crystal	system	theory	remark	result
bare Co(0001) slab	reaction C4H9S* → C4H9* + S* at a full inhibitor layer of butanethiol (bound by BuSH → C4H9S* + ½ H2; 6.1 per nm²), cell footprint 1.47 nm²	transition-state theory on optB88-vdW//r²SCAN+rVV10	r2SCAN+rVV10 missed its lab check on layers' densities and losses; other bonds change too; the product can fall back, so it assumes a further step that takes 1 s; the products may lie far above their lowest places; with estimated vibrations	log10 of net reaction events per site per second at 150 °C, disregarding competing reactions -9.2; log10 of net reaction events per site per second at 250 °C, disregarding competing reactions -7.5
dried a-SiO2 with strained, exposed Si sites and 1.4 free OH/nm²	reaction [C4H9S]* + Ru(tmm)(CO)3 → [C4H9S]Ru(tmm)(CO)2* + CO (Ru(tmm)(CO)3 = tricarbonyl(trimethylenemethane)ruthenium) at a full inhibitor layer of butanethiol (bound by BuSH → C4H9S* + H*; 0.7 per nm²), 1.45 nm² periodic slab, gas held at 10 Pa	transition-state theory on r²SCAN+rVV10	not checked against measurements; an unconfirmed saddle; one patch of a glass that a learned potential made; the slab has a lower form; with estimated vibrations	log10 of net reaction events per site per second at 150 °C, disregarding competing reactions -15.0; log10 of net reaction events per site per second at 250 °C, disregarding competing reactions -12.3; log10 of net reaction events per site per second at 350 °C, disregarding competing reactions -10.5
w-CoO(0001) with a bridging OH density of 5.7 × 10¹⁴ cm⁻² (Co native oxide model)	reaction Ru(tmm)(CO)3 → Ru(tmm)(CO)2* + CO (Ru(tmm)(CO)3 = tricarbonyl(trimethylenemethane)ruthenium) at a full inhibitor layer of butylphosphonic acid (bound by BuPO3H2 → PC4H10O3* + H*; 2.8 per nm²), 1.40 nm² periodic slab, gas held at 10 Pa	transition-state theory on optB88-vdW//r²SCAN+rVV10	not checked against measurements; a product has no bond to the surface, and might desorb; this method nearly closes the oxide's gap; with estimated vibrations	log10 of net reaction events per site per second at 150 °C, disregarding competing reactions -17.7; log10 of net reaction events per site per second at 250 °C, disregarding competing reactions -14.4; log10 of net reaction events per site per second at 350 °C, disregarding competing reactions -12.2
bare W(110) slab	reaction [C2H3O2]* + WF6 → F* + [C2H3O2]WF5* at a full inhibitor layer of acetic acid (bound by AcOH → C2H3O2* + ½ H2; 7.4 per nm²), 1.48 nm² periodic slab, gas held at 10 Pa	transition-state theory on r²SCAN+rVV10	not checked against measurements; a higher saddle may lie on the way; its electronic state is in doubt; the adsorbed precursor is ionized, so this holds only at about one per cell; the product can fall back, so it assumes a further step that takes 1 s; with estimated vibrations	log10 of net reaction events per site per second at 250 °C, disregarding competing reactions -21.2; log10 of net reaction events per site per second at 400 °C, disregarding competing reactions -16.6; log10 of net reaction events per site per second at 550 °C, disregarding competing reactions -14.3